Simulation summary

r²SCAN+rVV10 gives AgCaSbTe3 (space group P21/m) an energy of formation of -0.64 eV per atom.

r2SCAN gives CrIrMoNi (space group Pmmm) a site moments (Mo) of -0.64 μB, a site moments (Cr) of 1.94 μB, a site moments (Ni) of -0.25 μB and a site moments (Ir) of -0.09 μB.